{"formula": "hydroxylated monoclinic ZrO2(-111), with 4.5 bridging OH per nm²", "case": "surface Zr atom (bonded to 6 O, and to N of the adsorbate; 1.5 Å below the adsorbate-free surface's top heavy atom; one of 2 alike) beside the adsorbed product of the step O-Zr(NMe2)3* + O3 → O-Zr(NMe2)2(NMeCH2-OOOH)* (earlier: Zr(NMe2)4 binds at O-H and loses NMe2 as HNMe2), coverage 0.75 per nm²", "xc": "r2SCAN+rVV10", "remark": "the product may have lower forms", "minimum bond distance r_min(Zr–O) [Å]": 2.07, "length of the longest zirconium–oxygen bond [Å]": 2.30, "r(Zr_surf–N_ads) [Å]": 2.46}